{"compound": "SrCaRh₄Sn₄", "space_group": "Cmmm, No. 65", "system": "+3% [001] uniaxial strain, lateral dimensions fixed", "method": "PBEsol", "remark": "without LO-TO splitting", "top zone-centre optical mode [cm^-1]": 223}
{"compound": "TiWRu4Al2", "space_group": "P4/mmm", "method": "optB88-vdW", "density of states N(E) averaged over approximately EF ± 0.2 eV [states/eV per atom]": 0.091}